Computed values

HISS predicts that the (001) surface of TiVO4 (P21/m) (17.9 Å film) has an electron affinity of 3.46 eV. r2SCAN+rVV10 gives a Fe(In) center in ZB InP (1/16 substitution) a net spin magnetic moment per cell of 5 μB and a largest atomic spin magnetic moment of 3.587 μB. HSE06 hybrid DFT gives a neutral Vac(Co) center (12-fold site) in Zr4Co7Ge3Si3 (#160) (relative to the pure elements, supercell of 34 atoms) (remark: doubtful: it includes the strain energy of another functional's geometry) a defect formation enthalpy ΔH_f of 1.56 eV. EAM (force field) gives a (100)-oriented surface of FePd2Cu (#139) (d_slab = 7.8 Å) a surface energy per unit area of 1.66 J m⁻². SCAN+rVV10 predicts that In2Ga6AsSe7 (#1) (pair in the middle configuration) (remark: doubtful: it includes the strain energy of another functional's geometry) has an E(pair) − E(isolated defects) of -0.089 eV. PBEsol+D3 predicts that Rb3Li3ZnCd2S6 (#22) has an electron effective mass m* of 0.24 m_e. r2SCAN meta-GGA gives Ti4MoRh11 (#38) (dopants on nearby sites) an electronic DOS in a window of about ±0.4 eV centered on the Fermi energy of 0.780 states/eV per atom and an E(pair) − E(isolated defects) of 0.113 eV. rVV10 predicts that a Hf(Ca) center in cubic CaSiO3 perovskite (1/8 substitution) (remark: doubtful: it includes the strain energy of another functional's geometry) has a substitution energy E_sub of 6.32 eV. HSEsol+SOC gives Sr2TeBr2 (#166) a calculated band gap E_g of 3.35 eV. r2SCAN meta-GGA gives a S(Se) center in YScSe2 (#166) (1/14 substitution) a substitution energy E_sub of -0.75 eV. HSE06 hybrid DFT predicts that a (010)-oriented surface of SnTaNbO6 (#8) (d_slab = 3.8 Å) has a ⟨d_NN⟩ of 1.853 Å, a z_max − z_min of the slab's atomic positions of 3.329 Å and a closest atom–atom distance of 1.783 Å. r2SCAN meta-GGA predicts that Nb substituting for Pt (site 5 of 5) in Pt5Se9Te (P1) (1 in 10) (remark: doubtful: it includes the strain energy of another functional's geometry) has a substitution energy E_sub of -0.59 eV. r2SCAN meta-GGA predicts that P substituting for S in CuHfNS (R-3m) (1 in 8) has a cell length a of 3.631 Å, a cell parameter along the c axis of 29.54 Å, an average distance from the impurity site to the 4 nearest atoms of 2.258 Å and a change in average atomic volume of 0.329 %. PBEsol+DMFT gives Nb substituting for Al in hcp Al (P63/mmc) (3.12% Nb) a largest persistent d-electron local moment in the paramagnet of 0.120 μB and a largest instantaneous d-electron local moment of 1.755 μB. r2SCAN meta-GGA gives a Se(S) center (3-fold site) in CoS2Cl2 (#12) (1/12 substitution) a calculated largest energy gap near the Fermi level of 0.637 eV and a calculated HOMO-LUMO energy gap ΔE_HL of 0.637 eV. r2SCAN+rVV10 gives a (110)-oriented surface of ZrIrPdAl (#216) (d_slab = 4.5 Å) an electronic DOS in a window of about ±0.2 eV centered on the Fermi energy of 0.698 states/eV per atom. MS1 gives Ni4AuS8 (F-43m) an electronic DOS in a window of about ±0.4 eV centered on the Fermi energy of 0.491 states/eV per atom. r2SCAN+D3(BJ) gives a neutral Vac(Ga) center (site 2 of 2) in CdGa2Se2Te2 (#1) (35 atoms/cell) a calculated largest energy gap near the Fermi level of 0.543 eV and a calculated HOMO-LUMO energy gap ΔE_HL of 0.222 eV. r2SCAN meta-GGA gives a neutral N(i) center in MnFe2PtNi12 (#139) (32 atoms/cell) a largest host-atom relaxation distance of 0.161 Å. MS-B86bl gives Na substituting for Ge in GeS2 (I-42d) (1 in 10) a net spin magnetic moment per cell of 0.999 μB and a largest atomic spin magnetic moment of 0.323 μB. r2SCAN meta-GGA predicts that a (11-20)-oriented surface of RuTlF6 (#166) (d_slab = 11.6 Å) has a surface energy per unit area of 0.10 J m⁻². DFT (PBEsol) gives a (11-20)-oriented surface of Ta3C2 (#166) (d_slab = 10.9 Å) an electronic DOS in a window of about ±0.2 eV centered on the Fermi energy of 0.533 states/eV per atom. DFT (PBEsol) gives a Zr(Mg) center in AlB2-type MgB2 (dopant: Zr, 4.17%) an electronic DOS in a window of about ±0.4 eV centered on the Fermi energy of 0.216 states/eV per atom. r2SCAN meta-GGA predicts that a slab cut parallel to the (110) plane of FeP4 (about 9 Å thick, with antimony in place of the outermost phosphorus) has a calculated band gap E_g of 0.77 eV.